Calculations on the (11-20) surface of hexagonal Sc2Al in P6_3/mmc (d_slab = 4.9 Å) with rev-vdW-DF2 yield an electronic DOS in a window of about ±0.2 eV centered on the Fermi energy of 1.901 states/eV per atom. With PBEsol, we obtain for Fe2RhCo in Fm-3m an electronic DOS in a window of about ±0.2 eV centered on the Fermi energy of 0.897 states/eV per atom, a mean carrier speed at the Fermi energy of 2.953 10⁵ m/s, a spin polarisation in the vicinity of the Fermi level of -69.22 %, an isotropic shear modulus μ (Hill approximation) of 79.37 GPa, a VRH-averaged elastic modulus E of 212.5 GPa and an elastic modulus C11 of 274.9 GPa. With PBEsol, we obtain for the (010) surface of LiMg2Sn in Cm (8.3 Å film) an electronic DOS in a window of about ±0.2 eV centered on the Fermi energy of 0.208 states/eV per atom. With PBEsol, we obtain for the (001) surface of cubic gold diantimonide in Pa-3 (d_slab = 6.8 Å) (remark: doubtful: the cells may differ in a second way, such as a distortion that only some of them made, so their differences needn't come from the stated change) an electronic DOS in a window of about ±0.2 eV centered on the Fermi energy of 0.658 states/eV per atom. With PBE, we obtain for a (10-10) film of NbN (about 8 Å thick, with Hf for the outermost Nb) an electronic DOS in a window of about ±0.2 eV centered on the Fermi energy of 0.375 states/eV per atom. With PBEsol, we obtain for the (10-10) surface of rhombohedral nickel monoaluminide in R-3m (d_slab = 4.7 Å) an electronic DOS in a window of about ±0.2 eV centered on the Fermi energy of 0.619 states/eV per atom. With PBEsol, we obtain for B20 PtAl (remark: doubtful) an electronic DOS in a window of about ±0.2 eV centered on the Fermi energy of 0.166 states/eV per atom. With PBE, we obtain for the (100) surface of tetragonal CoNi2Si6 in I4/mmm (d_slab = 7.6 Å) an electronic DOS in a window of about ±0.2 eV centered on the Fermi energy of 0.279 states/eV per atom. Calculations on an atomically thin sheet of monoclinic NbSnS2Se2 in Pm (3-layer stack) with r²SCAN+rVV10 yield an electronic DOS in a window of about ±0.2 eV centered on the Fermi energy of 0.373 states/eV per atom. With PBE, we obtain for the (11-20) surface of NiAs-type PtSb in P63/mmc (4.2 Å film) an electronic DOS in a window of about ±0.2 eV centered on the Fermi energy of 0.367 states/eV per atom. Calculations on the (001) surface of bcc iron in Im-3m (d_slab = 7.1 Å) with r2SCAN yield an electronic DOS in a window of about ±0.2 eV centered on the Fermi energy of 0.683 states/eV per atom, a spin polarisation in the vicinity of the Fermi level of -52.13 % and a max. atomic spin moment ms of 3.177 Bohr magnetons. With LDA, we obtain for the (11-20) surface of Mo3CrN4 in P-6m2 (4.2 Å film) (remark: doubtful) an electronic DOS in a window of about ±0.2 eV centered on the Fermi energy of 0.460 states/eV per atom. With r²SCAN+rVV10, we obtain for the (100) surface of orthorhombic PdNiGaAs in Pmn2_1 (d_slab = 7.0 Å) an electronic DOS in a window of about ±0.2 eV centered on the Fermi energy of 0.481 states/eV per atom. With LDA, we obtain for the (0001) surface of hexagonal PbTi3 in P6_3/mmc (d_slab = 7.0 Å) an electronic DOS in a window of about ±0.2 eV centered on the Fermi energy of 2.010 states/eV per atom. Calculations on the (11-20) surface of rhombohedral Li3InGa in R3m (d_slab = 6.8 Å) with PBE yield an electronic DOS in a window of about ±0.2 eV centered on the Fermi energy of 0.434 states/eV per atom. Calculations on the (100) surface of AgCuAl in Imm2 (4.5 Å film) with r²SCAN+rVV10 (remark: doubtful) yield an electronic DOS in a window of about ±0.2 eV centered on the Fermi energy of 0.379 states/eV per atom. With vdW-DF-C09, we obtain for the (110) surface of TiMoN in I41md (7.4 Å film) an electronic DOS in a window of about ±0.2 eV centered on the Fermi energy of 0.823 states/eV per atom. With LDA, we obtain for a (010)-oriented slab of Ta2AsP (approximately 8 Å in thickness, {100}-oriented in the parent tetragonal frame, germanium in place of the outermost arsenic) an electronic DOS in a window of about ±0.2 eV centered on the Fermi energy of 0.629 states/eV per atom. With PBE+D3(BJ)+U, we obtain for an atomically thin sheet of tetragonal SnCuO2 in P4mm (2-layer stack) (remark: doubtful: the k-mesh, or the interpolation on it, may be too coarse) an electronic DOS in a window of about ±0.2 eV centered on the Fermi energy of 0.367 states/eV per atom. With r2SCAN, we obtain for the (010) surface of Ti3MoN2 in Imm2 (6.2 Å film) an electronic DOS in a window of about ±0.2 eV centered on the Fermi energy of 0.821 states/eV per atom. Calculations on the (0001) surface of rhombohedral Zr3CN in R-3 (d_slab = 15.8 Å) with PBEsol yield an electronic DOS in a window of about ±0.2 eV centered on the Fermi energy of 0.685 states/eV per atom. Calculations on the (110) surface of B2 AuMg (d_slab = 13.8 Å) with optB86b-vdW yield an electronic DOS in a window of about ±0.2 eV centered on the Fermi energy of 0.291 states/eV per atom. With PBE, we obtain for CrSi in P213 an electronic DOS in a window of about ±0.2 eV centered on the Fermi energy of 1.038 states/eV per atom. Calculations on the (100) surface of monoclinic Mn2SiGe in P2_1 (d_slab = 9.1 Å) with PBEsol yield an electronic DOS in a window of about ±0.2 eV centered on the Fermi energy of 0.621 states/eV per atom, a spin polarisation in the vicinity of the Fermi level of -24.33 % and a max. atomic spin moment ms of 2.713 Bohr magnetons.